At the HSE06 level, the (11-20) face of WC-type HfS (P-6m2, no. 187) (11.7 Å thick film) shows a work function φ of 3.50 eV.
According to HISS, the (100) surface of MoSi2-type Au2Al (I4/mmm) (8.3 Å film) has a work function φ of 4.56 eV.
According to r2SCAN, the (100) face of Ir7Rh3 (C2/m, no. 12) (13.5 Å thick film) has a work function φ of 4.87 eV.
According to r²SCAN+SOC, the (010) surface of ZrPt6Zn5 (Cmmm) (12.0 Å film) has a work function φ of 4.78 eV.
At the mBEEF level, the (001) face of Mg2Y (I41/amd, no. 141) (20.6 Å thick film) shows a work function φ of 3.03 eV.
According to HSE06, a thin (110)-oriented layer of TiV2 (~9 Å thick) has a work function φ of 4.77 eV.
According to r2SCAN, the (100) face of AlPd5Zn2 (I4/mmm, no. 139) (6.0 Å thick film) has a work function φ of 4.63 eV.
According to HISS, the (10-10) surface of Mg3ZrCu4 (R-3m) (6.4 Å film) has a work function φ of 3.55 eV.
According to HISS, a thin (11-20)-oriented layer of BiNiSn (≈8-Å-thick layer, indices in the ordered crystal's lattice basis) (remark: doubtful) has a work function φ of 4.55 eV.
At the HSE03 level, the (100) face of NPtV3 (C2/m, no. 12) (8.8 Å thick film) shows a work function φ of 4.82 eV.
At the r²SCAN+rVV10 level, the (311) face of Cr (Im-3m, no. 229) (11.5 Å thick film) shows a work function φ of 4.19 eV. Experimentally, Cr (Im-3m) has a work function of 4.5 eV (in vacuum).
According to HSE06+D3(BJ), a 2D form of ordered Zr0.75Ti0.25Se0.5Te1.5 (P2/m, no. 10) (1 ML) has a work function φ of 4.90 eV.
At the PBEsol level, a thin (0001)-oriented layer of Pt3Zn2 (t_film ≈ 11 Å, surface ∥ parent {111}_cubic, outermost Pt → Ir) shows a work function φ of 5.63 eV.
At the r²SCAN+rVV10 level, the (0001) surface of VCo3Ni3 (P63/m) (10.0 Å film) (remark: doubtful) shows a work function φ of 4.96 eV.
At the SG4 level, the (100) face of GeLaNNi2 (Cmcm, no. 63) (5.5 Å thick film) shows a work function φ of 3.78 eV.
According to mBEEF, the (100) face of NiPPd (P4/nmm, no. 129) (14.3 Å thick film) has a work function φ of 5.24 eV.